tetragonal IrPt [P4/nmm]; TM; D(E) averaged from about 0.2 eV below to about 0.2 eV above EF: 1.119 states/eV per atom; Fermi velocity averaged over the Fermi surface: 4.502 10⁵ m/s
In4AlAs5 [I-4]; PET-OMat-S (machine-learned potential); average volume per atom: 28.3 Å³/atom
trigonal BaLaAg2Sn2 [P-3m1]; PBEsol; crystallographic density Dx: 7.180 g cm⁻³; mean nearest-neighbor separation: 3.036 Å; a-axis lattice constant: 4.879 Å; unit-cell edge length c: 8.183 Å; average distance from the Ag site to its 3 nearest neighbors: 2.818 Å
CaO2 [Immm]; r²SCAN; average volume per atom: 12.8 Å³/atom
orthorhombic Al3BP3As [Pmm2], biaxial ε∥ = +1%, (001) plane; PET-OMat-S (machine-learned potential); average volume per atom: 19.1 Å³/atom
La2Ru4Si3GeN2 [Amm2]; PBEsol; formation energy from the elements: -0.83 eV per atom
LiCu2BiS4 [I-42m], -0.75% biaxial strain in the (001) plane; r²SCAN; average volume per atom: 20.8 Å³/atom
orthorhombic ordered AlP0.8As0.2 [Imm2]; GFN1-xTB (tight binding) (remark: without LO-TO splitting); highest Γ-point phonon frequency: 411 cm^-1
orthorhombic B3N2P [Imm2]; GLLB-SC; CBM effective mass: 0.34 m0
As4Se7 [P-1]; LDA; D(E) averaged from about 0.4 eV below to about 0.4 eV above EF: 0.298 states/eV per atom
trigonal Zn2InSb2 [P-3m1]; PET-OMat-S (machine-learned potential); shear modulus (VRH average): 9.52 GPa; VRH Young's modulus: 26.45 GPa; elastic modulus C11: 57.69 GPa; elastic modulus C12: 35.27 GPa; elastic modulus C13: 28.83 GPa; elastic modulus C33: 57.02 GPa
rhombohedral MgCdSSe [R3m], (0001)-plane biaxial strain: -2.25%, cell clamped out of plane; PBEsol+D3; strain energy: 11.57 meV per atom; average in-plane stress (tensile positive): -3.318 GPa
AlAs, (001)-plane biaxial strain: +1.5%, cell clamped out of plane; r²SCAN; calculated minimum direct band gap: 2.331 eV; vs measured: unstrained AlAs (zincblende, F-43m): smallest direct gap = 3.1 eV (low temperature)
rhombohedral Nb5W3 [R32]; PBEsol; incompressibility: 218 GPa
Cd3Sn3Bi2AsSb3 [Cm]; HISS; average volume per atom: 34.2 Å³/atom
YRhPtAu [Pmmm]; r2SCAN+SOC; D(E) averaged from about 0.2 eV below to about 0.2 eV above EF: 0.687 states/eV per atom; Fermi velocity averaged over the Fermi surface: 3.662 10⁵ m/s
monoclinic Ba3Sr3As2PBr3 [Cm]; r²SCAN; average volume per atom: 35.6 Å³/atom
monoclinic La2YFe2RuSi6 [C2/m]; WC; formation energy from the elements: -0.68 eV per atom
β-PbO2 [P42/mnm], biaxial ε∥ = +1.5%, (110) plane; r²SCAN; strain energy: 7.258 meV per atom; average in-plane stress (tensile positive): 5.308 GPa
cubic Ba2LuPO6 [Fm-3m]; SCAN (remark: doubtful); directional harmonic mean hole mass ⟨1/mh*⟩⁻¹: 1.850 m0
trigonal Ta5V [P-3m1]; HSE06 (remark: without LO-TO splitting); highest Γ-point phonon frequency: 198 cm^-1
tetragonal ZrPd [P4/nmm], with the lattice vectors of TaPd; MS-B86bl (remark: doubtful); Fermi velocity averaged over the Fermi surface: 3.614 10⁵ m/s
rhombohedral AuSn2 [R-3m]; PBEsol (remark: without LO-TO splitting); highest Γ-point phonon frequency: 110 cm^-1
rhombohedral Li2Zn3Al [R-3m]; vdW-DF-cx; D(E) averaged from about 0.2 eV below to about 0.2 eV above EF: 0.281 states/eV per atom